zinc blende aluminum phosphide, Pd$_{Al}$ defect
functional: r2SCAN
remark: this charge state isn't settled
r$_{min}$(Pd–P), charge state q = +1: 2.33 angstrom
palladium displacement from the lattice site in the +1 charge state: 0.21 angstrom
r$_{min}$(Pd–P), charge state q = 0: 2.37 angstrom
palladium displacement from the lattice site in the 0 charge state: 0.12 angstrom